Calculated properties

Q: What does PBEsol ΔSCF on r2SCAN+rVV10 geometries give for a surface Hf atom (bonded to 6 O, and to F of the adsorbate; 1.6 Å below the adsorbate-free surface's top heavy atom) beside intact adsorbed CF2 on hydroxylated monoclinic HfO2(-111), with 2.3 terminal OH and 2.3 bridging OH per nm² (coverage 0.76 per nm²) (remark: its lab check passed, but had no case like this; at best metastable, as a reacted form is lower; a bond of the surface opens; less sure for a transition metal in a compound)?
A: The Hf 4f7/2 relative binding energy (substrate line set to zero) is 0.34 eV.